Simulation summary

formula, space group, case, functional, remark, result
Rh, Fm-3m, "(5 5 -1) facet, unreconstructed, vicinal to (110)", DFT (PBEsol), not checked against measurements, vacuum work function 4.77 eV
θ-Al2O3, -, "F_O-V_O associate, charge 0, spin 1/2, on the O site with 3 Al at a mean 1.83 Å and the O site with 3 Al at a mean 1.79 Å, about C1 symmetry, nucleus: O with 3 Al at 1.78 to 1.84 Å, 3.39 Å from the atom with the most spin", PBEsol on HSE06 geometries, -, ¹⁷O A_iso -42.9 MHz; anisotropic ¹⁷O hyperfine coupling constant b (A∥ = a + 2b) -3.93 MHz; ¹⁷O nuclear quadrupole coupling e²Qq/h 2.48 MHz; spin-up minus spin-down electron count in the atom's Voronoi cell 0.033 electrons
MoF6* → MoF5* + F* on Mo(110) already carrying 10.7 × 10¹⁴ O adatoms/cm², -, 1.12 nm² cell, rev-vdW-DF2, "this method missed its lab check on clean surfaces' barriers; the layer rearranges into a higher form than its reference, and a lower one may exist; an adsorbed state may be short-lived; the layer has a lower arrangement that the search missed", "E_TS − E_IS, with the adsorbed reactant as initial state 0.34 eV"
ordered Hf0.5Zr0.5O2, Pc, "La_Zr-Ti_Hf associate, polar orthorhombic phase, Hf and Zr in alternate (001) planes, charge -2, spin 1/2, about C1 symmetry, nucleus: La with 8 O at 2.21 to 2.83 Å, part of the defect, 3.58 Å from the atom with the most spin", r²SCAN on HSE06 geometries, hardly checked against measurements for such a metal; the isotropic part lacks core polarization, ¹³⁹La Fermi contact hyperfine coupling -5.08 MHz; lanthanum-139 axial hyperfine parameter b (with A∥ = a + 2b) 0.35 MHz
bare AlN(10-10) slab, -, "etch step *AlCl + Cl2(g) → *AlCl-Cl + Cl (on 1 Al), where Cl is shared with Al (Cl2 splitting its Cl-Cl bond; once the site has reacted with 1 Cl2), 0.93 nm² cell", r²SCAN+rVV10, the saddle covers only a later part of the step, zero-point correction to the activation barrier (from the start of the path) -0.01 eV; zero-point energy correction to the TS energy with respect to the isolated reactants 0.02 eV
"antipolar orthorhombic (Pbca) Hf0.5Zr0.5O2 with La on 6.25% of the cation sites, compensating vacancies on 1.56% of the O sites and uncompensated vacancies on 1.56% of the O sites", -, "stress-free, one quasi-random Hf15Zr15La2O62 cell", DFT (PBEsol), not checked against measurements, "smallest pseudocubic lattice constant 5.027 Å; pseudocubic lattice parameter b_pc, with a_pc ≤ b_pc ≤ c_pc 5.096 Å; longest pseudocubic lattice parameter 5.257 Å"
cubic Sc2O3, Ia-3, "Mg on Sc's site, on the Sc site with 6 O neighbours at a mean 2.12 Å, net spin 2 μB at charge +1 and 1 μB at charge 0", HSE06 hybrid DFT, the same atoms are lower as another defect, offset ΔQ of the potential energy curve minima for charge states +1 and 0 2.11 amu^½ Å; maximum displacement of any atom between the q = +1 and q = 0 geometries 0.21 Å
adsorbed Sn monomer at a type-B step (triangular microfacet) on Ir(111), -, -, r²SCAN+rVV10, the program warned about an electronic state, "total-energy difference, adatom at the base of the step minus adatom on the terrace -0.792 eV"
SiC, F-43m, "Nb_Si substitutional defect at a 90° Shockley partial with Si core, Burgers vector 1/6⟨112⟩, line along ⟨110⟩, glide plane (111), core structure: glide set, with the double-period reconstruction, one defect per 12.3 Å of line", r2SCAN meta-GGA, this method missed its lab check in Si, "E_b to the dislocation (E_b > 0 attractive), E_F − E_VBM = 0.52 eV 0.96 eV; E_b to the dislocation (E_b > 0 attractive), E_F − E_VBM = 1.72 eV 1.31 eV"
α-cristobalite SiO2(101) surface with 4.9 single silanol groups per nm², -, "band of the O-H stretch of weakly hydrogen-bonded OH bonded to Si and Zn (one mode per cell) at the reacting site after the step Zn-O-H* + Hf(NMe2)4 → Zn-O-Hf(NMe2)3* + HNMe2 (earlier: ZnMe2 binds at O-H and loses Me as CH4, then H2O replaces the grafted group's Me with OH, releasing CH4), 1.6 nm² cell", r²SCAN+rVV10, such values missed their lab check in r2SCAN+rVV10; the product may have lower forms; rough for a hydrogen-bonded group, anharmonicity-corrected wavenumber (Morse model) 3427 1/cm
"two-layer HfSSe on HfS2 heterostructure in the AbC BaC stacking, with Se-Hf-S sequence from the bottom in the top layer", -, "sites lettered from the bottom, anions in capitals, strained to a common lattice", HSE06-D3(BJ) on r²SCAN+rVV10 geometries, "not checked against measurements; sensitive to the layer spacing, which this method didn't relax", total energy relative to the AbC AcB stacking 2.13 meV per unit cell
8-formula-unit perovskite BaTiO3 cell containing 1 Al in place of Ti and 1 H on interstitial sites, -, "lowest arrangement found, stress-free, space group P1", r²SCAN+rVV10, not checked against measurements, calculated energy band gap 2.37 eV
gaseous GeCl2(NCMe), -, name: (acetonitrile)dichlorogermanium, binary-encounter-Bethe (BEB) theory on G0W0 levels//ωB97X-D3(BJ), not checked against measurements, electron impact energy at maximum σ_ion 66 eV
amorphous In-Ga-Zn oxide (In:Ga:Zn = 2:1:2), -, "O atom (bonded to 2 In and 1 Ga; 2.77 Å from the defect) at interstitial H (charge -1; as H on metal; nearest metals Ga at 1.6 Å, Ga at 1.9 Å, Zn at 3.1 Å, In at 3.1 Å and Ga at 3.4 Å)", HSE06 on r²SCAN geometries, such values missed their lab check; a learned potential made the glass; usually not the lowest form at this charge; includes a lasting rearrangement of the glass, C_Q(¹⁷O) 6.59 MHz
Nb, Im-3m, "nitrogen interstitial at a coherent twin boundary (CTB) lying on (112), after sliding sideways from the ideal structure", PBEsol on r²SCAN geometries, "not checked against measurements; may be too low, as whole planes slid; may not be converged with the cell's size", "E_seg at the most favorable fault site, negative for attraction to the fault 0.093 eV"
bare Ge(100) in the p(2×2) buckled-dimer reconstruction, -, "Si atom (bonded to 4 O) of intact adsorbed Si(OEt)4, coverage 0.78 per nm²", HSE06 ΔSCF on r²SCAN+rVV10 geometries, "its lab check passed, but had no case like this", "Si 2p3/2 BE (vs. E_vac of the adsorbate-free surface, one-point calibration to experiment) 107.85 eV"
monoclinic HfO2, P21/c, "Ba on Hf's site next to C on O's site, charge +1, spin 1/2, on the O site with 3 Hf at a mean 2.08 Å, about C1 symmetry", r²SCAN on HSE06 geometries, this charge is never the stable one, total spin population on the Ba atoms 0.01 electrons; total spin population on the C atoms 0.62 electrons; total spin population on the Hf atoms 0.09 electrons; total spin population on the O atoms 0.28 electrons
wurtzite Zn0.67Mg0.33O with Ce on 2.08% of the cation sites and compensating vacancies on 2.08% of the cation sites, -, "stress-free, one quasi-random Zn30Mg16CeO48 cell, uniform polarization reversal through the layered hexagonal structure", DFT-LDA, not checked against measurements, "reaction energy of polarization switching, E_final − E_initial, without dopant rearrangement 0.4 meV per formula unit; spontaneous polarization P_s (half the switched charge along c) 87.9 μC cm⁻²"
zinc-blende ZnSe, F-43m, Bi on Zn's site, HSE06 hybrid DFT, -, 0–0 transition energy for hole capture starting from charge state 0 2.05 eV; relaxation energy for hole capture in charge state 0 0.57 eV; average vibrational quantum for hole capture by a center of charge 0 15 meV; lower bound to the Huang-Rhys S factor for hole capture at a centre in charge state 0 39.3; classical barrier height E_b for nonradiative h⁺ capture at q = 0 0.95 eV; emission peak energy for radiative hole capture in charge state 0 1.48 eV
amorphous oxide of In and Zn in the atomic ratio 1:5, -, "O atom (of a hydroxyl; neighbours Zn at 1.99 Å (which has 4 O), Zn at 2.07 Å (4 O), In at 2.17 Å (5 O); H at 1.022 Å; 1.02 Å from the defect) at interstitial H (charge +1; as a hydroxyl; nearest metals Zn at 2.4 Å, Zn at 2.5 Å, Zn at 2.5 Å, Zn at 2.6 Å and In at 2.7 Å)", LAK with a full core hole on r²SCAN geometries, such values missed their lab check; a learned potential made the glass, oxygen K-edge absorption threshold shift ΔE relative to the same atom in the absence of the defect 1.61 eV; O K-edge absorption centroid shift relative to the same atom without the defect 1.29 eV
HfSiO4, I41/amd, "Sn_Hf center, charge +1, spin 1/2, about C1 symmetry, nucleus: Sn with 7 O at 2.04 to 2.22 Å, part of the defect, 2.81 Å from the atom with the most spin", DD-PBE0 on HSE06 geometries, the isotropic part lacks core polarization, ¹¹⁹Sn isotropic hyperfine parameter 43.5 MHz; A_dip(¹¹⁹Sn) (A∥ = A_iso + 2A_dip) 2.86 MHz
"hydroxyl-terminated β-Ga2O3(010), 5.8 terminal OH and 5.8 bridging OH per nm²", -, "reaction O-H* + Sn(iPr)(NMe2)3 → O-Sn(iPr)(NMe2)2* + HNMe2 (first ligand exchange), 1.37 nm² cell", r²SCAN+rVV10, not checked against measurements, "adsorption energy before reaction (negative if bound) -1.46 eV; reaction energy ΔE, separated reactants → separated products -1.37 eV; E(separated products, best site found) − E(separated reactants) -1.57 eV; reaction energy excluding product desorption (separated reactants to adsorbed products) -1.84 eV; E_des of the gaseous product 0.47 eV"
Bi-for-W substitution in amorphous Ta40W35Si25, -, mean over sites, PBEsol on r²SCAN geometries, not checked against measurements; a learned potential made the glass; some hops differ from the host atom's; only 1 site gave a value; sites were chosen for an easy hop of the host's atom, "impurity–vacancy binding energy with a neighboring V_W (positive values mean attraction) 0.31 eV; E_a(vacancy hop) − E_a(W self-hop), from barrier difference minus vacancy binding -2.84 eV"
gallium phosphide (GaP), -, "Au_Ga center, with the pure elements as reservoirs", rev-vdW-DF2 with HSE06 band edges, not checked against measurements, formation energy for E_F in the middle of the band gap 1.92 eV; ground-state defect charge for E_F − E_V = E_g/2 -1 e
inward nitrogen diffusion at IrSi(011) (Si-terminated), -, "axes b < a < c, the most weakly bound atom of an adsorbed layer of 5.1 N atoms/nm² (4 per cell), with the others left on the surface, from its most stable site up to 2.15 Å deep to that 2.15 to 4.3 Å deep", rev-vdW-DF2, "not checked against measurements; the layer reconstructs the surface, and other reconstructions may be lower; a whole plane shifted sideways, so it may depend on the slab's size; metastable, as a structure with another adatom moved lies lower", overall barrier height excluding zero-point energy 1.56 eV; ZPE correction to E_a -0.05 eV; prefactor of the rate constant at 300 °C 1.1e+13 s⁻¹
amorphous Ga-Zn oxide (Ga:Zn = 1:1), -, "H atom (neighbours Ga at 1.61 Å (which has 3 O), Zn at 1.95 Å (3 O); nearest O at 2.84 and 2.88 Å) at an O vacancy holding two H (charge +2; as one H on metal and a hydroxyl; the missing O was bonded to 2 Ga and 1 Zn; nearest metals Ga at 1.8 Å, Zn at 2.2 Å, Ga at 2.9 Å, Zn at 3.1 Å and Ga at 3.2 Å)", LAK on r²SCAN geometries, "such values missed their lab check, which had only other elements; a learned potential made the glass", C_Q(²H) 0.077 MHz; quadrupolar asymmetry parameter η_Q 0.12
gas-phase dissociation Rh(iPr-amd)(C2H4)⁻ → Rh(C2H4) + iPr-amd⁻, -, "iPr-amd: N,N'-diisopropylacetamidinato", ωB97M-V//ωB97X-D3(BJ), not checked against measurements, energy change on dissociation at 0 K 2.15 eV
cleavage of the Si–O bond by aqueous HF2⁻ in the Si(OH)2F-OSiH3 cluster model of SiO2, -, "4 further explicit waters, etchant at 1 mol/L, associative path", PBE0-D3(BJ)/SMD//B3LYP-D4, this method missed its lab check; the change with temperature is unreliable, "log₁₀(k_TST/s⁻¹) per bond (80 °C, [etchant] = 1 M) 6.1"
F-terminated diamond(111) with a single F on every uppermost C atom, -, "etch step (*C)3CF + HF(g) → (*C)2CF2 + *CH (HF breaking the C-C back bond), 0.88 nm² cell", transition-state theory on HSE06-D3(BJ)//r²SCAN+rVV10, r2SCAN+rVV10 missed its lab check on barriers, log₁₀ of the barrier-crossing rate (s⁻¹ per free site) from the gas phase at 25 °C and 1 Torr -171.5; log₁₀ of the barrier-crossing rate (s⁻¹ per free site) from the gas phase at 250 °C and 1 Torr -96.9; log₁₀ of the barrier-crossing rate (s⁻¹ per free site) from the gas phase at 600 °C and 1 Torr -57.1
"initially bare ZrN(100), after replacing 7.2 N per nm² by O", -, "reaction N(surface) + 1/2 O2(g) → O(surface) + 1/2 N2(g), 0.84 nm² cell", r²SCAN+rVV10, not checked against measurements, "coverage-averaged reaction energy, 0 → this coverage -1.63 eV"
gallium arsenide (GaAs), -, "Sn_Ga-V_Ga associate, net spin 2 μB at charge 0 and 1 μB at charge -1", DD-r²SCAN, -, (1-/0) thermodynamic transition level above the valence band edge 0.33 eV; (1-/0) thermodynamic transition level below the conduction band edge 1.01 eV
As-site-doped AlAs (F-43m) with 3.4×10²⁰ C atoms per cm³ (1.56% of that sublattice), -, "periodic array of neutral dopants, at the undoped r2SCAN lattice, site symmetry -43m", r2SCAN meta-GGA, not checked against measurements, avg. NN bond length at the C atom 2.024 Å; off-centre displacement of carbon 0.00 Å; mean bond distance between the atom to be replaced and its first neighbours in the perfect host crystal 2.459 Å